DFT results

When As incorporated on the Si sublattice in TiGeSi (space group F222, #22) (1 in 12) is calculated with GGA-PBEsol, the substitution energy is -0.07 eV.

We ran GGA-PBEsol on the (010) surface of Sc2AlInN4 (space group Cm) (7.8 Å film) and found that its electron affinity is 3.55 eV.

We ran GGA-PBEsol on the (10-10) surface of NaLaTe2 (space group R-3m) (7.9 Å film) and found that its surface energy is 0.69 J/m².

We ran GGA-PBE on the (11-20) surface of TlSbTe2 (space group R-3m) (11.2 Å film) and found that its work function is 4.27 eV.

We ran PET-OMAD-S (machine-learned potential) on the (11-20) surface of Ga5As2Sb3 (space group R3m) (4.3 Å film) and found that its surface energy is 0.46 J/m².

When bcc Fe (space group Im-3m) is calculated with GGA-PBEsol, the lattice constant a is 2.803 Å, the density is 8.425 g/cm³, the mean distance to the nearest neighbour is 2.427 Å and the shortest distance between two atoms is 2.427 Å. As measured, Fe (Im-3m) has a = 2.86 Å (α, bcc, 293 K) and a density of 7.86 g/cm³ (bc cubic, 293 K).

We ran r²SCAN on an InGaPSb(11-20) slab (space group P3m1, #156) (4.3 Å film) and found that its ionization potential is 5.46 eV.

We ran r²SCAN on the (10-10) surface of VMoN2 (space group P63/mmc) (4.8 Å film) and found that its work function is 4.54 eV.

When Ga incorporated on the Al sublattice (site 2 of 4) in AgAl (space group Pm, #6) (1 in 16) is calculated with r²SCAN, the density of states within about 0.4 eV of the Fermi level is 0.287 states/eV per atom.

When HfZrBr<sub>4</sub>Cl<sub>4</sub> (space group P2, #3) is calculated with PBE+D3(BJ), the energy of formation is -1.79 eV per atom.

We ran HSEsol on an AlB<sub>2</sub>N<sub>3</sub>(100) slab (space group Imm2, #44) (8.2 Å film) and found that its calculated smallest direct gap is 3.948 eV.

We ran rev-vdW-DF2 on SnGeSb<sub>4</sub>S<sub>8</sub> (space group Cm, #8) and found that its energy of formation is -0.36 eV per atom.